r²SCAN+U predicts that Ba2CoMnO4 [P-1] has a formation energy from the elements of -2.25 eV per atom.